Calculated properties

We ran HSE on a neutral Y vacancy defect (VY) in Y₃AgAl₃Ge₂ (P31m) (27-atom cell, from the pure elements) (remark: doubtful: it includes the strain energy of another functional's geometry) and found that its defect formation energy is 2.78 eV.

We ran PET-OMat-S (machine-learned potential) on a neutral Ti-on-Si antisite (next to 4 Si, 2 Ta and 2 Ti) in ZrTiTa2Si8 (Amm2) (36-atom cell, from the pure elements) and found that its defect formation energy is 0.47 eV.

We ran AM05 on a neutral Ta-on-W antisite defect (Ta(W)) (next to 4 Ta, 1 V and 9 W) in TaVW₄ (P4/mmm) (24-atom cell, from the pure elements) (remark: doubtful: it includes the strain energy of another functional's geometry) and found that its defect formation energy is 0.11 eV.

When a neutral interstitial O atom (Oᵢ) in Sc₃SiC (Pm-3m) (40-atom cell, from the pure elements) is calculated with GAM (remark: doubtful: it includes the strain energy of another functional's geometry), the defect formation energy is -3.10 eV.

We ran HSE on a neutral Br vacancy defect (VBr) in hexagonal LaBr₃ (P6₃/m) (24-atom cell, Br-rich) (remark: doubtful: it includes the strain energy of another functional's geometry) and found that its defect formation energy is 3.58 eV.

We ran r²SCAN on neutral interstitial B (Bᵢ) in InAl₂B₃N₆ (Cm) (36-atom cell, from the pure elements) and found that its defect formation energy is 2.29 eV.

When a neutral Zr vacancy defect (VZr) (8-fold site) in Ni₂Zr₃Ge₄ (C2/m) (27-atom cell, from the pure elements) is calculated with r2SCAN+SOC (remark: doubtful: it includes the strain energy of another functional's geometry), the defect formation energy is 2.47 eV.

We ran HSE on a neutral W vacancy defect (VW) in NbWMo₂ (P4/mmm) (32-atom cell, from the pure elements) (remark: doubtful: it includes the strain energy of another functional's geometry) and found that its defect formation energy is 5.35 eV.

We ran r²SCAN on a neutral Mg-on-Ti antisite defect (MgTi) in SrMg₂Ti₂O₇ (Imm2) (24-atom cell, from the pure elements) (remark: doubtful) and found that its defect formation energy is 6.41 eV.

When a neutral In vacancy defect (VIn) (site 2 of 3) in In₂GaN₃ (P-4m2) (48-atom cell, from the pure elements) is calculated with DFT-LDA (remark: doubtful: it includes the strain energy of another functional's geometry), the defect formation energy is 6.55 eV.

We ran optB88-vdW on a neutral Ir-on-Sc antisite defect (IrSc) in Sc₂IrBiO₈ (Cmmm) (24-atom cell, from the pure elements) (remark: not the ground state; doubtful: it includes the strain energy of another functional's geometry) and found that its defect formation energy is 6.97 eV.

We ran r2SCAN+SOC on a neutral Sr-on-Rh antisite defect (SrRh) in SrRhNiGa₂ (I-4m2) (25-atom cell, from the pure elements) (remark: doubtful: it includes the strain energy of another functional's geometry) and found that its defect formation energy is 4.01 eV.